{"formula": "non-crystalline Al₂O₃ with 7.2 surface OH groups per square nanometer", "case": "inhibitor layer of hexafluoroacetylacetone (enol) (bound by Hhfac + OH* → C5HO2F6* + H2O), 1.11 nm² supercell", "xc": "HSE06-D3(BJ)//r2SCAN+rVV10", "remark": "r2SCAN+rVV10 missed its lab check on layers' densities and losses; one patch of a glass that a learned potential made; the slab has a lower form", "saturation packing density, limited by available sites or by a loss of over 1.0 eV in energy gain relative to the first molecule [molecules per nm²]": 1.8}
{"formula": "clean copper (111) surface", "case": "inhibitor layer of iodoethane (bound by EtI → C2H5* + I*), 1.48 nm² supercell", "xc": "r2SCAN+rVV10", "remark": "this method missed its lab check on layers' densities and losses", "saturation packing density, limited by available sites or by a loss of over 0.5 eV in energy gain relative to the first molecule [molecules per nm²]": 2.7}
{"formula": "non-crystalline HfO₂ with 6.7 surface OH groups per square nanometer", "case": "inhibitor layer of isopropanol (bound by iPrOH + OH* → C3H7O* + H2O), 1.19 nm² supercell", "xc": "r2SCAN+rVV10", "remark": "this method missed its lab check on layers' densities and losses; one patch of a glass that a learned potential made; the full layer is unfavourable at 200 °C and 100 Pa", "saturation packing density, limited by available sites or by a loss of over 0.7 eV in energy gain relative to the first molecule [molecules per nm²]": 5.0}
{"formula": "non-crystalline SiO₂ with 4.1 surface OH groups per square nanometer", "case": "inhibitor layer of methoxytrimethylsilane (bound by SiMe3(OMe) + H* → SiC3H9* + CH4O), 1.45 nm² supercell", "xc": "r2SCAN+rVV10", "remark": "this method missed its lab check on layers' densities and losses; one patch of a glass that a learned potential made; the slab has a lower form; this layer may not form", "saturation packing density, limited by available sites or by a loss of over 0.5 eV in energy gain relative to the first molecule [molecules per nm²]": 2.8}
{"formula": "bare Mo(110)", "case": "inhibitor layer of pyridine (bound by pyridine → C5H4N* + ½ H2), 1.54 nm² cell", "xc": "rev-vdW-DF2//r2SCAN+rVV10", "remark": "r2SCAN+rVV10 missed its lab check on layers' densities and losses", "saturation packing density, limited by available sites or by a loss of over 2.0 eV in energy gain relative to the first molecule [molecules per nm²]": 4.6}
{"formula": "bare TiN(100)", "case": "inhibitor layer of butylphosphonic acid (bound by BuPO3H2 → PC4H10O3* + ½ H2), 1.78 nm² cell", "xc": "optB88-vdW//r2SCAN+rVV10", "remark": "r2SCAN+rVV10 missed its lab check on layers' densities and losses; its electronic state is in doubt", "saturation packing density, limited by available sites or by a loss of over 2.0 eV in energy gain relative to the first molecule [molecules per nm²]": 5.6}
{"formula": "clean ruthenium (0001) surface", "case": "inhibitor layer of benzotriazole (bound by benzotriazole → C6H5N3*), 1.57 nm² supercell", "xc": "optB88-vdW//r2SCAN+rVV10", "remark": "r2SCAN+rVV10 missed its lab check on layers' densities and losses", "saturation packing density, limited by available sites or by a loss of over 2.1 eV in energy gain relative to the first molecule [molecules per nm²]": 2.5}
{"formula": "amorphous MoO₃ with an OH density of 4.1 nm⁻², as a model of native Mo oxide", "case": "inhibitor layer of trimethoxy(propyl)silane (bound by Si(nPr)(OMe)3 → SiC5H13O2* + CH3O*), 1.46 nm² supercell", "xc": "HSE06-D3(BJ)//r2SCAN+rVV10", "remark": "r2SCAN+rVV10 missed its lab check on layers' densities and losses; not fully relaxed; one patch of a glass that a learned potential made; the reference surface relaxed to a lower form", "saturation packing density, limited by available sites or by a loss of over 0.5 eV in energy gain relative to the first molecule [molecules per nm²]": 1.4}
{"formula": "clean tungsten (110) surface", "case": "inhibitor layer of bis(dimethylamino)dimethylsilane (bound by SiMe2(NMe2)2 → SiC4H12N* + C2H6N*), 1.48 nm² supercell", "xc": "RPBE//r2SCAN+rVV10", "remark": "r2SCAN+rVV10 missed its lab check on layers' densities and losses", "saturation packing density, limited by available sites or by a loss of over 1.4 eV in energy gain relative to the first molecule [molecules per nm²]": 1.3}
{"formula": "clean TiSi₂(001) with the C54 structure", "case": "inhibitor layer of ethanol (bound by EtOH → C2H5O* + H*), 1.57 nm² supercell", "xc": "optB88-vdW//r2SCAN+rVV10", "remark": "r2SCAN+rVV10 missed its lab check on layers' densities and losses; the slab has a lower form", "saturation packing density, limited by available sites or by a loss of over 1.2 eV in energy gain relative to the first molecule [molecules per nm²]": 5.1}
{"formula": "a-Si₃N₄ with 4.3 NH₂/nm² and 4.3 NH/nm²", "case": "inhibitor layer of benzotriazole (bound by benzotriazole + NH2* → C6H4N3* + NH3), 1.16 nm² supercell", "xc": "HSE06-D3(BJ)//r2SCAN+rVV10", "remark": "r2SCAN+rVV10 missed its lab check on layers' densities and losses; one patch of a glass that a learned potential made; the slab has a lower form", "saturation packing density, limited by available sites or by a loss of over 0.6 eV in energy gain relative to the first molecule [molecules per nm²]": 3.4}
{"formula": "Si(100)-(2×1), with one OH and one H on each dimer, and every OH on the same side of the row", "case": "inhibitor layer of butanethiol (bound by BuSH + OH* → C4H9S* + H2O), 1.18 nm² cell", "xc": "HSE06-D3(BJ)//r2SCAN+rVV10", "remark": "r2SCAN+rVV10 missed its lab check on layers' densities and losses; this layer may not form", "saturation packing density, limited by available sites or by a loss of over 0.5 eV in energy gain relative to the first molecule [molecules per nm²]": 3.4}